First-principles data

1. CsCl-type quicklime: rigid-ion Morse (force field) energy relative to the rocksalt structure 214.7 meV/atom
2. barium monoxide (BaO) in P6_3/mmc, started as wurtzite: LDA energy relative to the rocksalt structure 46.19 meV/atom
3. titanium mononitride (TiN) in P6_3/mmc, started as NiAs type: HSEsol (remark: doubtful: it includes the strain energy of another functional's geometry) energy relative to the rocksalt structure 231.3 meV/atom
4. CsCl-type strontia: N12 energy relative to the rocksalt structure 395.4 meV/atom